Pb₂PtI₆ in P2₁/c
functional: r2SCAN+rVV10
volume: 38.9 Å3/atom

CaCo2O4 in P2/m, no spin
functional: r2SCAN+U
shear modulus G: 98.3 GPa
elastic modulus: 246 GPa

LiNi₂In in Fm3̄m
functional: r²SCAN
density: 7.51 g/cm3
decomposition energy (negative if stable): 84 meV atom⁻¹
cohesion energy: 3.43 eV/atom
density of states at the Fermi level: 0.34 per eV per atom

GdPaIr4 in F-43m
functional: r²SCAN
remark: the magnetic order is undecided
net magnetic moment μ: 1.23 μB per atom

FeZrF₆ in P1̄
functional: r2SCAN+U
maximum local magnetic moment: 3.48 μ_B
saturation magnetic polarisation Js: 0.00 T

brownmillerite Ca₂MnGaO₅ in Ima2
functional: r2SCAN+U+rVV10
maximum local magnetic moment: 3.36 μ_B
saturation magnetic polarisation Js: 0.43 T
spin polarization ratio at the Fermi energy (absolute value): 100 %
min(E_non-FM) − EFM: 7 meV per magnetic atom

V4O7 in P21/c
functional: r2SCAN+U
formation energy from the elements: -2.42 eV/atom
experiment: V4O7 (P-1): formation enthalpy = -631 kcal/mol (298 K)

Pb₂ThO₄ in P4/nmm
functional: r2SCAN+rVV10
net magnetic moment μ: 0.00 μB per atom

BiHgO₂I in P4mm
functional: r2SCAN+rVV10
calculated Eg: 1.89 eV

MnV₃O₅ in P1̄
functional: r2SCAN+U
decomposition energy (negative if stable): 29 meV atom⁻¹

CsCuCrF6 in Imma
functional: r2SCAN+rVV10
density: 4.47 g/cm3
decomposition energy (negative if stable): -19 meV atom⁻¹
cohesion energy: 4.32 eV/atom

CsRh₅ZnP₂ in P4/mmm
functional: r²SCAN
net magnetic moment μ: 0.00 μB per atom

Li₂CoW₂O₈ in P1̄
functional: r²SCAN
maximum local magnetic moment: 2.55 μ_B
saturation magnetic polarisation Js: 0.00 T
min(E_non-FM) − EFM: -6 meV per magnetic atom

Be2H(NH2)Br2 in C2
functional: r2SCAN+rVV10
calculated difference between the minimum direct gap and the fundamental band gap of the freestanding monolayer: 0.04 eV
depth of the highest occupied state below the vacuum level in an isolated layer: 7.33 eV
vacuum-level shift from one side of a freestanding layer to the other: 0.92 eV
calculated band gap increase from bulk to freestanding monolayer: 0.21 eV
total magnetic moment per area of an isolated single layer: 0 μB per nm²

Cr₃CN in Cmcm
functional: r²SCAN
density: 6.60 g/cm3
decomposition energy (negative if stable): 132 meV atom⁻¹
cohesion energy: 4.79 eV/atom
density of states at the Fermi level: 0.59 per eV per atom

CsCaCl₃ (caesium calcium chloride) in P6₃/mmc
functional: GW (G0W0 from r2SCAN)
calculated Eg: 8.73 eV